Crystal, Space group, Theory, Result, measured
MoAlB MAB phase, -, r²SCAN+rVV10, crystallographic density Dx 6.43 g/cc; decomposition energy (negative if stable) -44 meV/atom; cohesive energy of the solid 5.83 eV/atom; density of states at the Fermi level 0.22 per eV per atom, density 6.373 g/cm³
thallium(I) metavanadate, Pbcm, r²SCAN+rVV10, crystallographic density Dx 6.25 g/cc; decomposition energy (negative if stable) 5 meV/atom; cohesive energy of the solid 5.28 eV/atom, density 6.09 g/cm³ (290 K)
thorium nitride iodide, P4/nmm, r²SCAN+D4, crystallographic density Dx 7.80 g/cc; decomposition energy (negative if stable) -368 meV/atom, -
CsCu3Au6, Cmmm, PBE, crystallographic density Dx 10.50 g/cc; cohesive energy of the solid 2.99 eV/atom; density of states at the Fermi level 0.26 per eV per atom, -
SrCa2Ni9, R-3m, r²SCAN, crystallographic density Dx 6.62 g/cc; decomposition energy (negative if stable) 26 meV/atom; cohesive energy of the solid 4.05 eV/atom; density of states at the Fermi level 0.69 per eV per atom, -
hcp Re, P63/mmc, r²SCAN, crystallographic density Dx 21.03 g/cc; decomposition energy (negative if stable) 0 meV/atom; density of states at the Fermi level 0.75 per eV per atom, "density 21.02 g/cm³ (hcp, 293 K)"
Si5O9Br2, R3m, r²SCAN, crystallographic density Dx 2.11 g/cc; decomposition energy (negative if stable) 51 meV/atom; cohesive energy of the solid 5.87 eV/atom, -
LiBa2LuSi2, P-4m2, r²SCAN+rVV10, crystallographic density Dx 4.94 g/cc; decomposition energy (negative if stable) 10 meV/atom; cohesive energy of the solid 3.92 eV/atom; density of states at the Fermi level 0.03 per eV per atom, -
cubic K2SiF6, Fm-3m, r²SCAN, crystallographic density Dx 2.82 g/cc; decomposition energy (negative if stable) -73 meV/atom; cohesive energy of the solid 4.69 eV/atom, "density 2.719 g/cm³ (hieratite, from X-ray cell)"
Ba2Rh9B6, P6/mmm, r²SCAN, crystallographic density Dx 8.67 g/cc; decomposition energy (negative if stable) -40 meV/atom; cohesive energy of the solid 5.79 eV/atom; density of states at the Fermi level 0.22 per eV per atom, -
Ir3Ga2Ge5, I4/mmm, r²SCAN, crystallographic density Dx 10.85 g/cc; decomposition energy (negative if stable) -52 meV/atom; cohesive energy of the solid 5.01 eV/atom; density of states at the Fermi level 0.19 per eV per atom, -
LaB6, Pm-3m, r²SCAN, crystallographic density Dx 4.73 g/cc; decomposition energy (negative if stable) -183 meV/atom; cohesive energy of the solid 6.50 eV/atom; density of states at the Fermi level 0.11 per eV per atom, "density 4.7 g/cm³, cohesive energy 6.249 eV per atom (atomisation enthalpy at 298 K, laser-induced fluorescence)"
dihafnium selenide, C2/m, r²SCAN+rVV10, crystallographic density Dx 11.16 g/cc; decomposition energy (negative if stable) 149 meV/atom; cohesive energy of the solid 6.17 eV/atom; density of states at the Fermi level 0.42 per eV per atom, -
RbNbCl6, C2/c, r²SCAN, crystallographic density Dx 2.87 g/cc; decomposition energy (negative if stable) -34 meV/atom; cohesive energy of the solid 3.63 eV/atom, -
Na2ZnO2, Ibam, r²SCAN, crystallographic density Dx 3.64 g/cc; decomposition energy (negative if stable) 30 meV/atom; cohesive energy of the solid 3.37 eV/atom, -
KNa2Sb, Fm-3m, r²SCAN, crystallographic density Dx 2.99 g/cc; decomposition energy (negative if stable) -6 meV/atom; cohesive energy of the solid 1.98 eV/atom, -
Lu2Hf, C2/m, r²SCAN, crystallographic density Dx 11.11 g/cc; decomposition energy (negative if stable) 60 meV/atom; cohesive energy of the solid 4.95 eV/atom; density of states at the Fermi level 0.84 per eV per atom, -
LiSi5BO12, C2221, r²SCAN, crystallographic density Dx 1.58 g/cc; decomposition energy (negative if stable) 70 meV/atom; cohesive energy of the solid 6.29 eV/atom, -
GdCo2Ni2B, Cmm2, r²SCAN, crystallographic density Dx 9.07 g/cc; decomposition energy (negative if stable) 59 meV/atom; cohesive energy of the solid 5.11 eV/atom; density of states at the Fermi level 0.78 per eV per atom, -
Y3Cu4Si4, Immm, r²SCAN, crystallographic density Dx 5.71 g/cc; decomposition energy (negative if stable) 13 meV/atom; cohesive energy of the solid 4.92 eV/atom; density of states at the Fermi level 0.20 per eV per atom, -
BiNiSe, P213, r²SCAN+rVV10, crystallographic density Dx 9.72 g/cc; decomposition energy (negative if stable) -1 meV/atom; cohesive energy of the solid 3.66 eV/atom; density of states at the Fermi level 0.47 per eV per atom, -
TaMoN, P4/nmm, PBE, crystallographic density Dx 12.90 g/cc; decomposition energy (negative if stable) -2 meV/atom; cohesive energy of the solid 7.33 eV/atom; density of states at the Fermi level 0.25 per eV per atom, -
germanous oxide, P21/c, vdW-DF3-opt2, crystallographic density Dx 4.59 g/cc, -
ZrO(TeO3), P21/c, r²SCAN+D4, crystallographic density Dx 6.02 g/cc; decomposition energy (negative if stable) 33 meV/atom, -